[r2SCAN] Rb2SnSe2O8 in R-3m, #166: orientationally averaged effective hole mass (harmonic average) = 2.353 mₑ, polycrystalline shear modulus in the Voigt-Reuss-Hill approximation = 21.14 GPa, E_VRH = 54.60 GPa, elastic constant C11 = 72.13 GPa, elastic constant C12 = 32.62 GPa
[rev-vdW-DF2] CrFBr2 in Immm, #71: orientationally averaged effective hole mass (harmonic average) = 1.466 mₑ, maximum local spin moment = 2.860 μB, magneto-crystalline anisotropy energy per atom (positive values indicate an easy axis) = 0.038 meV/atom, magnetocrystalline anisotropy energy per unit volume (positive values favor an easy axis) = 0.281 MJ/m³, mL (most magnetic element) = -0.003 μB
[r2SCAN+D3(BJ)] AlGeS3 in P-31m: orientationally averaged effective hole mass (harmonic average) = 1.045 mₑ, polycrystalline shear modulus in the Voigt-Reuss-Hill approximation = 21.57 GPa, E_VRH = 55.08 GPa, elastic constant C11 = 166.5 GPa, elastic constant C12 = 41.36 GPa
[PBEsol] Sr3WO6 in C2/m: orientationally averaged effective hole mass (harmonic average) = 2.492 mₑ